Crystal & Symmetry & Functional & Interband part of Im ε(ω) at a photon energy of 0.5 eV & Interband part of Im ε(ω) at a photon energy of 0.75 eV & Interband part of Im ε(ω) at a photon energy of 1 eV & Interband part of Im ε(ω) at a photon energy of 1.25 eV & Interband part of Im ε(ω) at a photon energy of 1.5 eV & Interband part of Im ε(ω) at a photon energy of 2 eV \\
\hline
Nb2S & P4/nmm & r²SCAN+rVV10 & 67 & 52 & 48 & 35 & 29 & 20 \\